formula	space group	functional	average volume per atom [Å3/atom]
ordered Cd0.8Hg0.2S0.8Se0.2	R3m	HSE06 hybrid DFT	26